Calculated properties

[rev-vdW-DF2] RuF adsorbed on Ru(0001) precovered with 3.9 C per nm², 1.02 nm² cell (remark: the search may have missed a lower arrangement of the layer): Bader charge on the adsorbate (net) = 0.12 e, adsorption-induced work function change = 0.33 eV, highest harmonic vibrational frequency of the adsorbate = 629 cm^-1
[r2SCAN+rVV10] In(acac)3 adsorbed on bare Cu(111), coverage 0.67 per nm², reacted: split into InC10H14O4 (on Cu) and C5H7O2 (on Cu), 2 In-O bonds opened (remark: this method missed its lab check; other products may be lower): adsorption energy of the reacted state relative to the gas-phase molecule (negative if exothermic) = -2.53 eV
[r2SCAN + harmonic transition-state theory] N3≡Si• dangling bond near the Si3N4/GaN polar-face interfaces, 1.0 Å into the amorphous Si3N4 from interface 2, the N face, (000-1), of GaN against Si3N4, total charge 0, reaction: Si• + HF → Si-F + H (remark: one path at one site in one model; the released atom ends up bonded, not free; only H's modes are counted; no tunnelling; not checked against measurements): deuterium kinetic isotope effect (k_H/k_D) on the forward rate constant at 125 °C = 1.1, deuterium kinetic isotope effect (k_H/k_D) on the forward rate constant at 400 °C = 1.1
[detailed balance with unit sticking on r2SCAN+rVV10//rev-vdW-DF2] Rh(111) with adsorbed CH2CCO (remark: the same calculation in rev-vdW-DF2 missed its lab check on binding energies; the slab's lower magnetic state isn't used): log10 of the desorption rate constant in s⁻¹ at 200 °C = -18.2, log10 of the desorption rate constant in s⁻¹ at 300 °C = -11.9, log10 of the desorption rate constant in s⁻¹ at 400 °C = -7.5